r²SCAN run on Mg2MnSbN (P4/mmm) finished: ferromagnetic stabilization energy relative to the lowest competing magnetic order = -153 meV per magnetic atom
r²SCAN+rVV10 run on infinite-layer FeO2Sr (P4/mmm, No. 123) finished: ferromagnetic stabilization energy relative to the lowest competing magnetic order = -135 meV per magnetic atom
r²SCAN+rVV10 run on Cr2Se2IBr (Pmmm) finished: ferromagnetic stabilization energy relative to the lowest competing magnetic order = 1 meV per magnetic atom
r²SCAN+rVV10 run on LaScSb (I4/mmm) finished: ferromagnetic stabilization energy relative to the lowest competing magnetic order = 5.6 meV per magnetic atom